DFT results

HfTe₃ (hafnium tritelluride) in P2₁/m, relaxed using the r2SCAN functional, b the shortest axis and c the longest; LAK + Boltzmann transport with a constant relaxation time (remark: the same calculation in r2SCAN missed its lab check on Hall coefficients for a constant mean free path; without dispersion, so weakly bound layers or chains may lie too far apart; so anisotropic that a polycrystal's value can lie far from the mean; numerically unsure, as it hardly conducts in one direction); direction-averaged ordinary low-field Hall coefficient R_H at 295 K (negative for electrons) -9.70 ×10⁻¹⁰ m³/C
B₃ClLa₂ in P6̄m2, structure optimized with r2SCAN; r²SCAN + spin-orbit coupling + Boltzmann transport with a constant mean free path (remark: the same calculation in r2SCAN missed its lab check; the mean Hall coefficient's sign depends on the scattering that is assumed); ordinary low-field Hall coefficient R_H for B ∥ a at 295 K (negative for electrons) -2.22 ×10⁻¹⁰ m³/C; ordinary Hall coefficient R_0 in the low-field limit (T = 295 K, H ∥ c, negative for electrons) -4.45 ×10⁻¹⁰ m³/C; direction-averaged ordinary low-field Hall coefficient R_H at 295 K (negative for electrons) -2.96 ×10⁻¹⁰ m³/C
CsCl-type AgLa in Pm3̄m, structure optimized with r2SCAN; r²SCAN + spin-orbit coupling + Boltzmann transport with a constant mean free path (remark: the same calculation in r2SCAN missed its lab check; the lattice has imaginary phonons at 295 K in one or more functionals); ordinary R_H at 295 K (low-field limit, negative if electron-like) 1.41 ×10⁻¹⁰ m³/C
Heusler ScNi2Sn in Fm-3m, r2SCAN structure; HSE06 + Boltzmann transport with a constant relaxation time (remark: the same calculation in r2SCAN missed its lab check on Hall coefficients for a constant mean free path); ordinary R_H at 295 K (low-field limit, negative if electron-like) 3.48 ×10⁻¹⁰ m³/C
Ga₆La in P4/nbm, structure optimized with r2SCAN; LAK + Boltzmann transport with a constant mean free path (remark: the same calculation in r2SCAN missed its lab check; so anisotropic that a polycrystal's value can lie far from the mean); ordinary low-field Hall coefficient R_H for B ∥ a at 295 K (negative for electrons) -11.3 ×10⁻¹⁰ m³/C; ordinary Hall coefficient R_0 in the low-field limit (T = 295 K, H ∥ c, negative for electrons) -5.67 ×10⁻¹⁰ m³/C; direction-averaged ordinary low-field Hall coefficient R_H at 295 K (negative for electrons) -9.45 ×10⁻¹⁰ m³/C
LuRe2 in P63/mmc, r2SCAN structure; PBEsol + Boltzmann transport with a constant mean free path (remark: the same calculation in r2SCAN missed its lab check; the mean Hall coefficient's sign depends on the scattering that is assumed); ordinary low-field Hall coefficient R_H for B ∥ a at 295 K (negative for electrons) -1.63 ×10⁻¹⁰ m³/C; ordinary Hall coefficient R_0 in the low-field limit (T = 295 K, H ∥ c, negative for electrons) 0.898 ×10⁻¹⁰ m³/C; direction-averaged ordinary low-field Hall coefficient R_H at 295 K (negative for electrons) -0.788 ×10⁻¹⁰ m³/C
LiRh₃ in Imm2, r2SCAN cell and atomic positions, with b > c > a; PBEsol + Boltzmann transport with a constant relaxation time (remark: the same calculation in r2SCAN missed its lab check on Hall coefficients for a constant mean free path; so anisotropic that a polycrystal's value can lie far from the mean); ordinary low-field Hall coefficient R_H for B ∥ a at 295 K (negative for electrons) 0.910 ×10⁻¹⁰ m³/C; ordinary Hall coefficient R_0 at 295 K in a weak field parallel to b (negative for electron-like carriers) 0.859 ×10⁻¹⁰ m³/C; ordinary Hall coefficient R_0 in the low-field limit (T = 295 K, H ∥ c, negative for electrons) 1.35 ×10⁻¹⁰ m³/C; direction-averaged ordinary low-field Hall coefficient R_H at 295 K (negative for electrons) 1.04 ×10⁻¹⁰ m³/C
CuAu-type IrNb, structure optimized with r2SCAN; r²SCAN + spin-orbit coupling + Boltzmann transport with a constant mean free path (remark: the same calculation in r2SCAN missed its lab check; the lattice has imaginary phonons at 295 K in one or more functionals); ordinary low-field Hall coefficient R_H for B ∥ a at 295 K (negative for electrons) 0.906 ×10⁻¹⁰ m³/C; ordinary Hall coefficient R_0 in the low-field limit (T = 295 K, H ∥ c, negative for electrons) 0.602 ×10⁻¹⁰ m³/C; direction-averaged ordinary low-field Hall coefficient R_H at 295 K (negative for electrons) 0.805 ×10⁻¹⁰ m³/C
BaNiSn₃ in I4mm, structure optimized with r2SCAN; LAK + Boltzmann transport with a constant mean free path (remark: the same calculation in r2SCAN missed its lab check); ordinary low-field Hall coefficient R_H for B ∥ a at 295 K (negative for electrons) 1.19 ×10⁻¹⁰ m³/C; ordinary Hall coefficient R_0 in the low-field limit (T = 295 K, H ∥ c, negative for electrons) 2.34 ×10⁻¹⁰ m³/C; direction-averaged ordinary low-field Hall coefficient R_H at 295 K (negative for electrons) 1.57 ×10⁻¹⁰ m³/C
Al₅Br₂La₄ in Cmmm, geometry optimized at the r²SCAN level, axis convention c < a < b; r²SCAN + Boltzmann transport with a constant mean free path (remark: this method missed its lab check; so anisotropic that a polycrystal's value can lie far from the mean); ordinary low-field Hall coefficient R_H for B ∥ a at 295 K (negative for electrons) -8.27 ×10⁻¹⁰ m³/C; ordinary Hall coefficient R_0 at 295 K in a weak field parallel to b (negative for electron-like carriers) -6.04 ×10⁻¹⁰ m³/C; ordinary Hall coefficient R_0 in the low-field limit (T = 295 K, H ∥ c, negative for electrons) -6.87 ×10⁻¹⁰ m³/C; direction-averaged ordinary low-field Hall coefficient R_H at 295 K (negative for electrons) -7.06 ×10⁻¹⁰ m³/C
Y3Ni6Ga2 in Im-3m, r2SCAN structure; PBEsol + Boltzmann transport with a constant relaxation time (remark: the same calculation in r2SCAN missed its lab check on Hall coefficients for a constant mean free path); ordinary R_H at 295 K (low-field limit, negative if electron-like) -5.80 ×10⁻¹⁰ m³/C
NaO₄Pt₃ in Pm3̄n, structure optimized with r2SCAN; LAK + Boltzmann transport with a constant mean free path (remark: the same calculation in r2SCAN missed its lab check); ordinary R_H at 295 K (low-field limit, negative if electron-like) 0.122 ×10⁻¹⁰ m³/C